First-principles data

DFT (r2SCAN) gives La$_6$CoIr$_2$Pt in R3, rhombohedral a mean atomic volume of 30 Å³ per atom.
DFT (r2SCAN) gives Sc$_4$Zr in I4/m, tetragonal an average Bader volume per Sc atom of 18.3 Å³ and an average Bader volume per Zr atom of 48.8 Å³.
DFT (r2SCAN) gives Mo2RuAl in Immm a stiffness coefficient c$_{44}$ of 107 GPa, a stiffness coefficient c$_{55}$ of 153 GPa and a stiffness coefficient c$_{66}$ of 151 GPa.
r2SCAN+rVV10 gives TlHg$_3$Se$_2$ in C2/m, monoclinic a closest Hg–Hg contact distance of 2.64 angstrom, a Hg–Se nearest-neighbor distance of 2.70 angstrom and a Tl–Se nearest-neighbor distance of 3.22 angstrom.
hybrid DFT (HSE06) predicts that BeGaF$_5$ in C2/c, monoclinic has a computed band gap E$_g$ of 8.9 eV.
r2SCAN+U gives Fe$_2$Cr$_3$O$_{12}$ in P$\bar{1}$, triclinic a heat of formation of -1.6 eV/atom.
DFT (r2SCAN) gives Hf$_2$NiZn in P4/mmm, tetragonal a net magnetization of 0.0 μB per atom.
r2SCAN+rVV10 gives the 121Sb Mössbauer spectrum of Cs4InSbCl12 in P4/mmm an antimony isomer shift referenced to InSb of 4.56 mm/s, a Sb quadrupole interaction eQV_zz of 0.48 mm/s, an EFG tensor eigenvalue V$_{zz}$ for Sb of -1.09 ×10²¹ V/m² and an EFG asymmetry parameter η at the Sb site of 0.00.